Calculated properties

| formula | symmetry | case | theory | calculated energy gap [eV] |
|---|---|---|---|---|
| Li2FeO3 | Cmc21 | -1% biaxial strain in the (100) plane | LDA+U | 0.6 |